Calculated properties

ωB97X-D3(BJ) gives gaseous CO(OH)2⁺ (doublet, cation of: carbonic acid) a least positive Hirshfeld (stockholder) charge carried by any one OH group of 0.24 e, a most positive OH group charge (Hirshfeld) of 0.25 e, a C Hirshfeld charge of 0.39 e, a Hirshfeld charge on the O atom not bonded to H of 0.13 e, a min. Hirshfeld spin pop., single OH unit of 0.02 and a highest integrated spin density on one OH moiety (Hirshfeld partitioning) of 0.06.